First-principles data

| Compound | Symmetry | Method | Remark | Result |
|---|---|---|---|---|
| CaNi3Se4 | R-3m, rhombohedral | DFT (r2SCAN) | the magnetic order is undecided | magnetic moment per atom 0.0 μB/atom |
| CrTa3N6 | Ia-3, cubic | DFT (r2SCAN) | - | maximum atomic magnetic moment μ_max 2.46 Bohr magnetons; net magnetization 0.00 T; E(lowest non-FM order) − E(FM) -3.2 meV per magnetic atom |
| Ba2Fe3CdAs4 | P4/nmm, tetragonal | linear response in PBEsol | - | total EPC strength 0.15 |
| GeWO4 | Pnna | r²SCANh | - | formation energy -1.9 eV/atom |
| Ti8RuCu2Te | C2/m | HSE06+D3 | - | magnetic moment per atom 0.0 μB/atom |
| Sc2Au4ZnAl(01-11) surface | P-3m1, trigonal | DFT (r2SCAN) | - | γ_surf 1.5 J m⁻² |
| MnNi3Si8 | Pm-3m, cubic | DFT (r2SCAN) | - | volume per atom 13 Å3/atom |
| Mg3Sb2As4 | Cm | r²SCAN+rVV10 | - | formation energy -0.4 eV/atom |
| Hf2Re5Al3 | R-3m | DFT (r2SCAN) | - | calculated bandgap 0.0 eV |
| Sc2BiTe | P-6m2, hexagonal | DFT (r2SCAN) | - | volume per atom 27 Å3/atom |
| Ca4V3O7 | R-3m, rhombohedral | r²SCAN+U | - | bulk modulus K 144 GPa |
| BaSrAu2As2 | Pnnm, orthorhombic | r²SCAN+rVV10 | - | magnetic moment per atom 0.0 μB/atom |